Calculated properties

At the DFT-PBE level, HgMg₂SSe₂ (Imm2, no. 44) shows an average volume per atom of 26.8 Å³/atom.
At the DFT-PBE level, NaAgSe (Pnma) (at 8 GPa) shows an average volume per atom of 19.0 Å³/atom.
At the PBE+D4 level, AlBN₂ (P-6m2, no. 187) shows a calculated energy band gap of 2.21 eV.
According to GFN1-xTB (tight binding), W₂MoS₆ (P3m1, no. 156) (+3% (0001) biaxial strain, out-of-plane dimension fixed) (remark: doubtful: it relaxed to a cell whose proportions differ from the given one's by over 8%) has a calculated energy band gap of 0.33 eV.
At the MACE-MPA-0 (machine-learned potential) level, VPtSi (F-43m, no. 216) shows an average volume per atom of 16.1 Å³/atom.
At the DFT-r2SCAN level, ZrSi₃C₂Ge₂ (Pmm2, no. 25) shows an electronic DOS in a window of about ±0.2 eV centered on the Fermi energy of 0.332 states/eV per atom.
According to DFT-PBEsol, omega-phase titanium has a Debye temperature derived from elastic moduli of 475.2 K. Measurements on Ti (α, P63/mmc) find a Debye temperature of 420 K (calorimetric).
According to EAM (force field), TiWAl2 (Pmmm) (+6.75% shear strain between [001] and [010]) has a strain energy of 8.463 meV per atom and a shear stress component of 2.296 GPa.
At the DFT-PBE level, elemental barium (Ba) (Im-3m, no. 229) shows an electronic DOS in a window of about ±0.2 eV centered on the Fermi energy of 1.272 states/eV per atom, a mean carrier speed at the Fermi energy of 3.714 10⁵ m/s, an isotropic shear modulus μ (Hill approximation) of 5.80 GPa, a VRH Young's modulus of 14.26 GPa, a single-crystal elastic constant C11 of 11.92 GPa and a single-crystal elastic constant C12 of 7.22 GPa. Experiment gives it a shear modulus of 4.84 GPa, a Young's modulus of 12.85 GPa (bcc (A2), 298 K), a C11 of 12.6 GPa (single crystal) and a C12 of 8 GPa (single crystal).
According to DFT-PBE, Hf₃SiO₈ (C2/m, no. 12) (biaxial ε∥ = -1%, (010) plane) has a CBM effective mass of 0.70 m_0.
According to DFT-PBEsol, In₂CS (R3m, no. 160) (+2% (0001) biaxial strain, out-of-plane dimension fixed) has a calculated energy band gap of 0.00 eV.
According to SCAN, C14 Be₂Fe has a calculated energy band gap of 0.00 eV. In experiments on it, the band gap is 0 eV (a metal, no gap).
According to DFT-PBE, InCuOTe (Pmm2) (on the lattice of ScCuOTe) has a mean carrier speed at the Fermi energy of 3.227 10⁵ m/s.
According to DFT-r2SCAN, LaAg2In (Fm-3m) (+1.5% biaxial strain in the (110) plane) has an electronic DOS in a window of about ±0.2 eV centered on the Fermi energy of 0.379 states/eV per atom, a mean carrier speed at the Fermi energy of 6.359 10⁵ m/s, a strain energy of 2.845 meV per atom and a half-trace of the in-plane stress tensor (compression negative) of 1.266 GPa.
At the DFT-r2SCAN level, ordered CdSe₀.₂₅Te₀.₇₅ (P3m1, no. 156) (biaxial ε∥ = +2%, (0001) plane) shows a lattice parameter along the a axis of 4.652 Å, a length of lattice vector c of 14.70 Å, a D_calc of 5.494 g/cc, an average nearest-neighbour interatomic distance of 2.791 Å, a shortest bond length from Se to its first coordination sphere of 2.669 Å and a maximum distance from Se to its first-shell neighbors of 2.769 Å.
According to PET-OMat-S (machine-learned potential), ordered Ge₀.₃₇₅Si₀.₆₂₅ (Pm, no. 6) (-2.4% uniaxial strain parallel to [100]) has an average volume per atom of 21.2 Å³/atom.